DFT results

Task: estimate the r2SCAN+U result for Fe4 Mn5 O12 (P-1).
Answer: spontaneous magnetization 0.15 T